Calculated properties

We ran HSE06 hybrid DFT on In2 N6 Sc3 Y1 [P3m1, no. 156] (under biaxial strain of +4.5% in the (10-10) plane) (remark: without LO-TO splitting) and found that its highest phonon wavenumber at q = 0 (without LO–TO splitting) is 622 1/cm. When L12 Ni3Mn is calculated with LDA+SOC, the near-Fermi-level density of states (DOS, window half-width ≈ 0.2 eV) is 1.357 states/eV per atom, the maximum site-projected spin moment is 2.929 μB and the largest single-atom μ_orb (magnitude) is 0.025 μB. As measured, it has an ordered moment of 3.15 μB (for Mn, atomically ordered alloy, approximate value). When Sc4Se3SCl4 [Fmm2] is calculated with rVV10 (remark: doubtful), the average electron effective mass is 1.77 m_0. When ordered Ge0.5Si0.5C [P-6m2, no. 187] (+1% uniaxial deformation along [11-20]) is calculated with r2SCAN+D3(BJ), the strain energy Es is 1.989 meV atom⁻¹ and the uniaxial stress (tension positive) is 4.359 GPa. We ran DFT-LDA on Cu3 Mg1 Ti2 [P4/mmm, no. 123] (remark: doubtful: it includes the strain energy of another functional's geometry) and found that its enthalpy of formation is -0.04 eV atom⁻¹. When Au1 Ba1 Si1 [P-6m2, no. 187] is calculated with optPBE-vdW, the V/N is 27.8 Å³/atom. We ran r2SCAN meta-GGA on Bi1 Cd1 Cl6 Tl1 [P312, no. 149] and found that its static dielectric constant ε0 is 11.1. When CaPtWO6 [P312] is calculated with DFT (PBEsol), the hole effective mass (harmonic mean over directions) is 2.134 m_0, the Voigt–Reuss–Hill shear modulus is 43.25 GPa, the VRH-averaged elastic modulus E is 114.3 GPa, the second-order elastic constant C11 is 206.4 GPa and the second-order elastic constant C12 is 109.1 GPa. When Cr1 Ni2 Pd1 [P4/mmm, no. 123] is calculated with MACE-MPA-0 (machine-learned potential) (remark: without LO-TO splitting), the highest phonon wavenumber at q = 0 (without LO–TO splitting) is 237 1/cm. We ran optB86b-vdW on Co1 Rh1 Ru2 [P2/m, no. 10] and found that its Fermi-surface average of vF is 4.343 10⁵ m/s. When ordered Ga0.75Al0.25As [Amm2, no. 38] is calculated with DFT (PBEsol), the V/N is 22.7 Å³/atom. We ran DFT (PBEsol) on GdSiO [C2/m] (+1% uniaxial strain along [11-20]) and found that its magnetization M is 0.00 μ_B/atom.